Computed values

O-site Cl dopant in amorphous InGaZnO (In/Ga/Zn = 1/1/4), O site originally coordinated by Ga (1.84 Å), two Zn (1.99 and 2.25 Å) and In (2.18 Å) by HSE (remark: a learned potential made the glass; not checked against measurements; one site in one model) → ΔE_rxn of O vacancy filling (½Cl2 reference, charge 0 → +1, E_F = E_C, negative when favored) -1.79 eV, ΔE_rxn of O vacancy filling (½Cl2 reference, charge +2 → +1, E_F = E_C, negative when favored) -2.21 eV
a-Si3N4 with 4.3 NH2/nm² and 4.3 NH/nm², surface N atom (bonded to 2 Si; accepting an H bond from N; 1.8 Å below the adsorbate-free surface's top heavy atom) beside intact adsorbed BuNH2, at a coverage of 0.86/nm² by r²SCAN+rVV10 (remark: one small patch, and a learned potential made the glass; the surface is metastable, as it has a lower form; a bond of the surface opens) → minimum N–Si bond length 1.64 Å, N-Si bond length (max) 1.66 Å, acceptor···H separation in the H bond accepted from N–H 1.75 Å